Task: estimate the r2SCAN result for MgZr2Si (P4/mmm).
Answer: electronic DOS in a window of about ±0.2 eV centered on the Fermi energy 0.826 states/eV per atom, average Fermi velocity 3.792 10⁵ m/s, unscreened plasma energy averaged over polarisation directions 4.853 eV, ab-plane unscreened plasma frequency 4.962 eV, intraband plasma energy for polarisation parallel to the c axis 4.627 eV and product of resistivity and electron mean free path, averaged over directions 10.07 10⁻¹⁶ Ω m²

Task: estimate the HSE06 result for BaRh₃Sn₂ (#191) (remark: doubtful: differences from other cells or methods may come from unequal k-meshes, smearings or other settings).
Answer: electronic DOS in a window of about ±0.2 eV centered on the Fermi energy 0.323 states/eV per atom

Q: What does v2-sregTM give for tantalum hemicarbide (#166) (lattice parameters set to Hf₂C values)?
A: The electronic DOS in a window of about ±0.2 eV centered on the Fermi energy is 0.644 states/eV per atom and the average Fermi velocity is 2.777 10⁵ m/s.

Q: What does vdW-DF-cx give for Cd₃S₂Se₂Sn (#65) (lattice parameters set to Pb₃SnS₂Se₂ values)?
A: The electronic DOS in a window of about ±0.2 eV centered on the Fermi energy is 0.163 states/eV per atom.

Q: What does r2SCAN give for δ-tungsten mononitride (#187) (under +0.75% shear between [0001] and [11̄00])?
A: The electronic DOS in a window of about ±0.2 eV centered on the Fermi energy is 0.492 states/eV per atom, the average Fermi velocity is 7.374 10⁵ m/s, the E(ε) − E(0) is 0.213 meV atom⁻¹ and the τ is 0.910 GPa.

Task: estimate the r2SCAN+SOC result for F₃RbTa (#221) (biaxial ε∥ = -1.5%, (001) plane).
Answer: electronic DOS in a window of about ±0.2 eV centered on the Fermi energy 0.971 states/eV per atom and average in-plane stress (σxx + σyy)/2 (tensile > 0) -2.309 GPa

Task: estimate the PBEsol result for AuZn (P-6m2) (on the lattice of AuAl).
Answer: electronic DOS in a window of about ±0.2 eV centered on the Fermi energy 0.391 states/eV per atom

Task: estimate the HISS result for Al₃Nb₅ (#65).
Answer: electronic DOS in a window of about ±0.2 eV centered on the Fermi energy 0.491 states/eV per atom

Task: estimate the HSE06 result for Cu₂ScTi (#51).
Answer: electronic DOS in a window of about ±0.2 eV centered on the Fermi energy 0.497 states/eV per atom, spin polarisation in the vicinity of the Fermi level -10.06 % and maximum spin magnetic moment on a single atom 0.702 Bohr magnetons

Task: estimate the r2SCAN result for Ta4ZnC2S (P-6m2).
Answer: electronic DOS in a window of about ±0.2 eV centered on the Fermi energy 0.430 states/eV per atom

Task: estimate the HSE06 result for Al₂N₂TaTi₃ (#156).
Answer: electronic DOS in a window of about ±0.2 eV centered on the Fermi energy 0.317 states/eV per atom

Task: estimate the HSE06 result for AgCaPd₂Pt₂ (#44).
Answer: electronic DOS in a window of about ±0.2 eV centered on the Fermi energy 0.417 states/eV per atom

Q: What does TM give for AlBaMg (#139) (uniaxially strained by -1% along [110])?
A: The electronic DOS in a window of about ±0.2 eV centered on the Fermi energy is 0.677 states/eV per atom, the E(ε) − E(0) is 0.453 meV atom⁻¹ and the σ (uniaxial, tension positive) is -0.499 GPa.

Task: estimate the WC result for HfTaNb2C2 (P3m1).
Answer: electronic DOS in a window of about ±0.2 eV centered on the Fermi energy 0.680 states/eV per atom

Q: What does HSE06 give for Al₂La₂S (#166)?
A: The electronic DOS in a window of about ±0.2 eV centered on the Fermi energy is 0.298 states/eV per atom, the Voigt–Reuss–Hill shear modulus is 49.25 GPa, the polycrystalline Young's modulus (Hill) is 119.5 GPa, the elastic modulus C11 is 154.2 GPa, the elastic modulus C12 is 39.64 GPa and the elastic modulus C13 is 41.54 GPa.

Q: What does GAM give for Co₂CsP₂ (#139) (uniaxially strained by +0.8% along [001])?
A: The electronic DOS in a window of about ±0.2 eV centered on the Fermi energy is 0.646 states/eV per atom, the E(ε) − E(0) is 0.155 meV atom⁻¹ and the σ (uniaxial, tension positive) is 0.522 GPa.

Q: What does PBEsol give for Si₅Ti₃ (#189)?
A: The electronic DOS in a window of about ±0.2 eV centered on the Fermi energy is 0.512 states/eV per atom.

Task: estimate the r2SCAN result for B19 TiPt (Pmma) (-2% biaxial strain in the (001) plane).
Answer: electronic DOS in a window of about ±0.2 eV centered on the Fermi energy 0.824 states/eV per atom, average Fermi velocity 3.942 10⁵ m/s, E(ε) − E(0) 16.65 meV atom⁻¹ and average in-plane stress (σxx + σyy)/2 (tensile > 0) -8.931 GPa

Q: What does HSE06 give for TaW3Ru2 (Cmm2)?
A: The electronic DOS in a window of about ±0.2 eV centered on the Fermi energy is 0.635 states/eV per atom.

Q: What does HSE06 give for Hf2ZnNi3Al2 (P-4m2)?
A: The electronic DOS in a window of about ±0.2 eV centered on the Fermi energy is 0.349 states/eV per atom.

Task: estimate the HSE06 result for MnRh2Al (Fm-3m).
Answer: electronic DOS in a window of about ±0.2 eV centered on the Fermi energy 0.279 states/eV per atom, spin polarisation in the vicinity of the Fermi level 8.04 % and maximum spin magnetic moment on a single atom 4.194 Bohr magnetons

Q: What does LDA give for hcp platinum (#194) (remark: doubtful)?
A: The electronic DOS in a window of about ±0.2 eV centered on the Fermi energy is 1.803 states/eV per atom.

Q: What does OFR2 give for InMgPdTi (#216)?
A: The electronic DOS in a window of about ±0.2 eV centered on the Fermi energy is 0.523 states/eV per atom and the average Fermi velocity is 3.888 10⁵ m/s.

Task: estimate the LDA result for CoRhTaZn (#119).
Answer: electronic DOS in a window of about ±0.2 eV centered on the Fermi energy 0.371 states/eV per atom and average Fermi velocity 5.089 10⁵ m/s